Computed values

Within HSE06, NiWO4 [P2/c] (-2% biaxial strain in the (010) plane) is found to have a total magnetic moment per atom of 0.33 Bohr magnetons per atom. Mg$_{3}$Dy [Fm$\bar{3}$m, cubic] was studied in BLYP+U+SOC (remark: not the ground state), where its total magnetic moment per atom equals 1.29 Bohr magnetons per atom.